{"formula": "Li4BiCo3O8", "sg": "C2/m", "xc": "r²SCAN", "theoretical gap between filled and empty bands at the mesh's k-points, which can be wider than the band gap (0 if under 0.1 eV) [eV]": 0.00}